First-principles data

compound; system; method; remark; result
decomposition of the HF adsorbate to F and H adatoms on iridium (100); -; optB88-vdW//rev-vdW-DF2; the same calculation in rev-vdW-DF2 missed its lab check; "activation barrier from the adsorbed reactant 0.45 eV; energy of the transition state relative to the gas-phase reactant 0.25 eV"
loss of one H atom from adsorbed HCO to the surface, forming CO* and H*, on Al-terminated NiAl(100); -; r²SCAN+rVV10//rev-vdW-DF2; the same calculation in rev-vdW-DF2 missed its lab check; activation barrier from the adsorbed reactant 1.85 eV
bond scission of adsorbed CH2C(O)CHC(CH)O that gives CH2C(O)CHC(C)O* and H* on rhodium (100); -; rev-vdW-DF2; this method missed its lab check; activation barrier from the adsorbed reactant 0.64 eV
the reaction OH* → H* + O* on Ru/Si-terminated CsCl-type RuSi(110) precovered with 12.3 Si per nm²; 0.97 nm² cell; optB88-vdW//rev-vdW-DF2; the same calculation in rev-vdW-DF2 missed its lab check on clean surfaces' barriers; "activation barrier from the adsorbed reactant 0.68 eV; reverse activation barrier from the separately adsorbed products 1.96 eV; energy of the transition state less that on the clean surface, both relative to the gas -1.02 eV"
reaction Al(hfac)Cl* → Al(hfac)* + Cl* on Al/Cu-terminated η2-CuAl(001) (axes b < c < a); hfac: hexafluoroacetylacetonate; r²SCAN+rVV10//rev-vdW-DF2; the same calculation in rev-vdW-DF2 missed its lab check; activation barrier from the adsorbed reactant 0.91 eV
surface reaction CH2CH_ads → CH2_ads + CH_ads at the Al/Ru-terminated (110) surface of RuAl; -; RPBE//rev-vdW-DF2; -; activation barrier from the adsorbed reactant 1.19 eV
Cp2MoH2(ads) → CpMoH2(ads) + Cp(ads) on Mo(321) with 10.8 H/nm² preadsorbed; 1.67 nm² cell; RPBE//rev-vdW-DF2; "an adsorbate's ring lies on the surface, and has nearly left its metal; the top lies below the separated reactants or products"; activation barrier from the adsorbed reactant -0.01 eV
scission of a ring bond in cyclo[CCHCHCHCH]*, yielding CHCHCHCHC*, on Pt(111); -; optB88-vdW//rev-vdW-DF2; the same calculation in rev-vdW-DF2 missed its lab check; activation barrier from the adsorbed reactant 1.23 eV
loss of one H atom from adsorbed CH3CH(CH3)NCHCH3 to the surface, forming CH3CH(CH3)NCCH3* and H*, on Al-terminated Ni2Al3(10-11); -; r²SCAN+rVV10//rev-vdW-DF2; the same calculation in rev-vdW-DF2 missed its lab check; "activation barrier from the adsorbed reactant 0.51 eV; energy of the transition state relative to the gas-phase reactant -1.85 eV"
bond scission in adsorbed SiClCH2CHCH2 yielding SiCH2CHCH2* + Cl* on the Ni/Si termination of NiSi(010) (Miller indices for b < a < c); -; r²SCAN+rVV10//rev-vdW-DF2; the same calculation in rev-vdW-DF2 missed its lab check; activation barrier from the adsorbed reactant 0.30 eV
reaction Ru(C6H6)(tmm)* → Ru(cyclo[CCHCHCHCHCH])(tmm)* + H* on Ru(0001) precovered with 3.1 tmm per nm²; 1.59 nm² cell, tmm: trimethylenemethane; RPBE//rev-vdW-DF2; "the barrier may be too high, as the path starts above the reactants' lowest state; the reactant is unbound in this method, so this means little"; activation barrier from the adsorbed reactant 3.53 eV
reaction SiHCl3* → SiHCl2* + Cl* on Si-terminated IrSi(011) (axes b < a < c) precovered with 7.6 Si per nm²; 1.57 nm² cell; RPBE//rev-vdW-DF2; "the saddle is mainly another motion than the bond's breaking; the reactant is unbound in this method, so this means little"; activation barrier from the adsorbed reactant 0.53 eV
reaction Ti(CH3)(Cp)* → Ti(CH3)* + (Cp)* on Si/Ti-terminated Ti5Si3(0001); -; rev-vdW-DF2; "this method missed its lab check; the program warned about an electronic state; the saddle has no imaginary mode on a rigid slab"; activation barrier from the adsorbed reactant 0.69 eV
reaction Hf(NH3)Cp2Cl2* → Hf(NH2)Cp2Cl2* + H* on Hf/N-terminated HfN(100); -; RPBE//rev-vdW-DF2; "the barrier may be far too high, as the path may not begin at the reactant's lowest pose; only an estimate, as no saddle converged"; activation barrier from the adsorbed reactant 0.92 eV
CHCHCHC* + CH* formation from CHCHCHCHC* on the (210) plane of HfSi with a terminating Si layer (unit cell edges b < c < a); -; rev-vdW-DF2; "this method missed its lab check; the barrier may be too low, as DFT didn't follow the whole path"; activation barrier from the adsorbed reactant 1.11 eV
bond scission of adsorbed Al(CH3)Cl2 that gives Al(CH3)Cl* and Cl* on cobalt (0001); -; optB88-vdW//rev-vdW-DF2; "the same calculation in rev-vdW-DF2 missed its lab check; a bond is so stretched that an adsorbate may be little more than its pieces; further bonds break past the saddle"; activation barrier from the adsorbed reactant 0.03 eV